Calculations on a pair made of substitutional magnesium on the boron site and substitutional magnesium on the boron site in h-boron nitride (at the measured lattice, charge -1, spin 1/2, about C1 symmetry, nucleus: Mg with 4 N at 1.89 to 2.37 Å, part of the defect, 2.0 Å from the atom with the most spin) with PBEsol on HSE06 geometries (remark: this charge is never the stable one) yield a quadrupole coupling eQVzz/h of ²⁵Mg of -15.3 MHz and a net spin on the atom (in its Voronoi cell) of 0.000 electrons.